{"formula": "trigonal PtCuAl3", "sg": "P3m1, No. 156", "case": "neutral Al_Pt center, 30-atom supercell, referenced to the pure elements", "xc": "MACE-MPA-0 (machine-learned potential)", "formation energy [eV]": 3.33}
{"formula": "cubic CoPtAgAl(110) surface", "sg": "F-43m, No. 216", "case": "8.6 Å thick", "xc": "EAM (force field)", "surface energy [J/m2]": 1.00}
{"formula": "monoclinic AgSbBr4", "sg": "P2/m, No. 10", "case": "2D form, 3 monolayers", "xc": "PBE+D3(BJ)", "electron affinity [eV]": 4.64}
{"formula": "orthorhombic PdNiGe2(100) surface", "sg": "Pmn21, No. 31", "case": "5.3 Å thick", "xc": "DFT (PBEsol)", "surface energy [J/m2]": 1.42}
{"formula": "wurtzite aluminium nitride", "sg": "P63mc, No. 186", "case": "-1.5% biaxial strain in the (0001) plane", "xc": "HSE06@PBE", "calculated widest gap near the Fermi level [eV]": 5.717, "calculated gap between filled and empty levels [eV]": 5.717, "observed": "unstrained AlN (hexagonal, P63mc): band gap = 6.28 eV (0 K)"}
{"formula": "anti-PbCl2-type rubidium sulphide(010) surface", "case": "10.1 Å thick", "xc": "PBE0@PBE", "ionization potential [eV]": 3.99}
{"formula": "ScAlO3", "sg": "R3c", "case": "(11-20) surface, 7.7 Å film", "xc": "r2SCAN+D3(BJ)", "calculated band gap [eV]": 4.33}
{"formula": "GeSb2Se2Te2", "sg": "R3m", "xc": "rev-vdW-DF2", "lattice constant a [Å]": 4.160, "lattice constant c [Å]": 39.95, "density [g/cm³]": 6.068, "mean distance to the nearest neighbour [Å]": 2.878, "mean spacing of the layers [Å]": 13.32}